1. H2 on clean amorphous InGaZnO4, coverage 0.86 per nm², intact: r2SCAN+rVV10 (remark: one small patch, and a learned potential made the glass) adsorption-induced deformation energy of the surface 0.03 eV, E_def(adsorbate) 0.00 eV, interaction energy of adsorbate and substrate frozen in their adsorbed geometries -0.26 eV, change in nonlocal dispersion energy on adsorption -0.05 eV, ΔZPE of adsorption 0.09 eV, highest harmonic wavenumber of the adsorbate 4180 cm⁻¹
2. Mn at the Σ13 (431)[-111] symmetric tilt grain boundary in fcc Cu, substituting for Cu, 1.02 solute atoms per nm²: r2SCAN + Landauer transport (remark: this method missed its lab check on pure metals' clean boundaries; the functionals differ widely on the added resistance; what a magnetic solute adds depends strongly on the functional; may not be converged) spin-up channel area-specific resistance 0.288 fΩ m², spin-down resistance-area product 0.332 fΩ m²
3. clean TiN(100) surface, MoOCl4 adsorbed, 1.16 nm² cell: r2SCAN+rVV10 (remark: not checked against measurements; the adsorbed molecule has a nearly broken bond) adsorption energy for molecular (undissociated) adsorption, negative if favorable -6.12 eV
4. amorphous HfO2 with 6.7 OH per nm², reaction MoCl5 → MoCl4* + Cl* at a full inhibitor layer of acetic acid (bound by AcOH + OH* → C2H3O2* + H2O; 6.7 per nm²), 1.19 nm² cell, gas at 10 Pa: transition-state theory on rev-vdW-DF2//r2SCAN+rVV10 (remark: not checked against measurements; from a constrained structure, not a true saddle; one patch of a glass that a learned potential made; with estimated vibrations) Arrhenius activation energy of the surface reaction starting from the adsorbed state at 400 °C 5.05 eV, lg(k/s⁻¹) for the reaction starting from the adsorbed state, 400 °C -24.6, log10 of the reactive sticking probability at 400 °C -35.3